First-principles data

- MnP-type NiSi in Pnma, diffusion of the Ga_Ni-V_Ni complex, path: the lowest for long-range travel along one line: DFT-PBEsol (remark: a rival form or path lies close; not checked against measurements) lowest principal value of the saddle's elastic dipole less the ground state's orientation average (positive if it expands the crystal) 2.1 eV, middle principal value of the saddle's elastic dipole less the ground state's orientation average (positive if it expands the crystal) 8.3 eV, highest principal value of the saddle's elastic dipole less the ground state's orientation average (positive if it expands the crystal) 13.4 eV
- orthorhombic HfO2 in Pca2_1, Mn_i diffusion, path: the lowest for long-range travel along one line, charge +3: DFT-PBEsol (remark: depends on the cell's size; the supercell may bias an open shell's anisotropy; not checked against measurements) lowest principal value of the saddle's elastic dipole less the ground state's orientation average (positive if it expands the crystal) -8.1 eV, middle principal value of the saddle's elastic dipole less the ground state's orientation average (positive if it expands the crystal) 4.6 eV, highest principal value of the saddle's elastic dipole less the ground state's orientation average (positive if it expands the crystal) 32.2 eV
- Ni, diffusion of the Cu_Ni-V_Ni complex, path: the lowest for long-range travel: DFT-PBEsol (remark: a rival form or path lies close; the same calculation in RPBE missed its lab check) lowest principal value of the saddle's elastic dipole less the ground state's orientation average (positive if it expands the crystal) -1.0 eV, middle principal value of the saddle's elastic dipole less the ground state's orientation average (positive if it expands the crystal) -0.2 eV, highest principal value of the saddle's elastic dipole less the ground state's orientation average (positive if it expands the crystal) 8.1 eV
- tetragonal rutile O2Sn, In_i diffusion, path: the lowest for long-range travel along one line, charge +3: DFT-PBEsol (remark: a rival form or path lies close; not checked against measurements) lowest principal value of the saddle's elastic dipole less the ground state's orientation average (positive if it expands the crystal) -0.8 eV, middle principal value of the saddle's elastic dipole less the ground state's orientation average (positive if it expands the crystal) 0.5 eV, highest principal value of the saddle's elastic dipole less the ground state's orientation average (positive if it expands the crystal) 0.5 eV
- beta-Si3N4 in P63/m, K migration by the interstitial mechanism, path: the lowest for long-range travel along one line, charge +1: DFT-r2SCAN (remark: not checked against measurements) lowest principal value of the saddle's elastic dipole less the ground state's orientation average (positive if it expands the crystal) -0.6 eV, middle principal value of the saddle's elastic dipole less the ground state's orientation average (positive if it expands the crystal) 0.6 eV, highest principal value of the saddle's elastic dipole less the ground state's orientation average (positive if it expands the crystal) 0.6 eV
- Nb, diffusion of the Re_Nb-V_Nb complex, path: the lowest for long-range travel: DFT-r2SCAN (remark: the same calculation in PBEsol missed its lab check) lowest principal value of the saddle's elastic dipole less the ground state's orientation average (positive if it expands the crystal) -4.2 eV, middle principal value of the saddle's elastic dipole less the ground state's orientation average (positive if it expands the crystal) 1.8 eV, highest principal value of the saddle's elastic dipole less the ground state's orientation average (positive if it expands the crystal) 1.8 eV
- Rh, He_i diffusion, path: the lowest for long-range travel: DFT-PBEsol (remark: this method missed its lab check) lowest principal value of the saddle's elastic dipole less the ground state's orientation average (positive if it expands the crystal) -2.8 eV, middle principal value of the saddle's elastic dipole less the ground state's orientation average (positive if it expands the crystal) 1.0 eV, highest principal value of the saddle's elastic dipole less the ground state's orientation average (positive if it expands the crystal) 6.8 eV
- InP, Li_i diffusion, path: the lowest for long-range travel, charge +1: DFT-r2SCAN (remark: this method missed its lab check) lowest principal value of the saddle's elastic dipole less the ground state's orientation average (positive if it expands the crystal) -0.6 eV, middle principal value of the saddle's elastic dipole less the ground state's orientation average (positive if it expands the crystal) 1.2 eV, highest principal value of the saddle's elastic dipole less the ground state's orientation average (positive if it expands the crystal) 1.2 eV
- HfZrO4 in Pc, Be migration by the interstitial mechanism, an ordered alloy, path: the lowest for long-range travel along one line, charge +2: DFT-r2SCAN (remark: a rival form or path lies close; not checked against measurements) lowest principal value of the saddle's elastic dipole less the ground state's orientation average (positive if it expands the crystal) -4.7 eV, middle principal value of the saddle's elastic dipole less the ground state's orientation average (positive if it expands the crystal) -0.3 eV, highest principal value of the saddle's elastic dipole less the ground state's orientation average (positive if it expands the crystal) 4.8 eV
- Si2N2O in Cmc21, H migration by the interstitial mechanism, path: the lowest for long-range travel along one line, charge -1: DFT-r2SCAN (remark: a rival form or path lies close; not checked against measurements) lowest principal value of the saddle's elastic dipole less the ground state's orientation average (positive if it expands the crystal) -7.6 eV, middle principal value of the saddle's elastic dipole less the ground state's orientation average (positive if it expands the crystal) -2.8 eV, highest principal value of the saddle's elastic dipole less the ground state's orientation average (positive if it expands the crystal) -1.2 eV
- cubic O3Sc2 in Ia-3, diffusion of the Cl_O-V_O complex, path: the lowest for long-range travel, charge +3: DFT-r2SCAN (remark: a rival form or path lies close; not checked against measurements) lowest principal value of the saddle's elastic dipole less the ground state's orientation average (positive if it expands the crystal) -3.2 eV, middle principal value of the saddle's elastic dipole less the ground state's orientation average (positive if it expands the crystal) -0.8 eV, highest principal value of the saddle's elastic dipole less the ground state's orientation average (positive if it expands the crystal) 16.4 eV
- CuAu-type As2GaIn, diffusion of the N_As-V_As complex, an ordered alloy, path: the lowest for long-range travel along one line, charge +1: DFT-HSE06 (remark: a rival form or path lies close; not checked against measurements) lowest principal value of the saddle's elastic dipole less the ground state's orientation average (positive if it expands the crystal) -8.4 eV, middle principal value of the saddle's elastic dipole less the ground state's orientation average (positive if it expands the crystal) 9.8 eV, highest principal value of the saddle's elastic dipole less the ground state's orientation average (positive if it expands the crystal) 11.7 eV